According to DFT-r2SCAN, MgZn2-type DyMg2 has a n(Dy 5d) per atom summed over filled states of 2.5 and a band center ε_5d − EF of occupied Dy states of -1.17 eV.
At the DFT-r2SCAN level, Ti8MoBi2 (space group C2/m) shows a n(Bi 6p) per atom summed over filled states of 3.8 and a band center ε_6p − EF of occupied Bi states of -3.87 eV.